Simulation summary

* cubic perovskite SrZrO3: GGA-PBE (remark: doubtful: it includes the strain energy of another functional's geometry) ΔEf -3.20 eV per atom; vs lab value: SrZrO3 (Pnma): formation enthalpy = -422.6 kcal/mol (298 K)
* orthorhombic MgBe4SSe4 (space group Imm2, No. 44): PET-MAD-S 1.6 (machine-learned potential) ΔEf -1.06 eV per atom
* trigonal Pb3C2Ge (space group P3m1, No. 156): LDA (remark: doubtful: it includes the strain energy of another functional's geometry) ΔEf 1.24 eV per atom
* hexagonal thorium silicide (ThSi2) (space group P6/mmm, No. 191): LDA ΔEf -0.67 eV per atom; vs lab value: formation enthalpy = -174.1 kJ/mol (hexagonal, 298 K)
* tetragonal InAlPSb (space group P-4m2, No. 115): TPSS ΔEf -0.18 eV per atom
* Ba2BiTaO6 (space group C2/m): GGA-PBEsol (remark: doubtful: it includes the strain energy of another functional's geometry) ΔEf -2.58 eV per atom
* trigonal lead zinc selenide (Pb2ZnSe3) (space group P-3m1, No. 164): PET-MAD-S 1.6 (machine-learned potential) ΔEf -0.60 eV per atom
* tetragonal LuIn2Al intermetallic (space group P4/mmm, No. 123): GGA-PBE ΔEf -0.30 eV per atom
* tetragonal strontium zirconium titanium oxide (Sr3ZrTi2O9) (space group P4/mmm, No. 123): r²SCAN ΔEf -3.51 eV per atom
* Cs2PbZnBr6 (space group Pmm2): BLYP+D3 ΔEf -1.85 eV per atom
* trigonal cadmium zinc sulfide (CdZn2S3) (space group P3m1, No. 156): GGA-PBEsol ΔEf -0.72 eV per atom
* tetragonal Rb2CaH2Cl2 (space group P4/mmm, No. 123): PBE+D4 ΔEf -1.34 eV per atom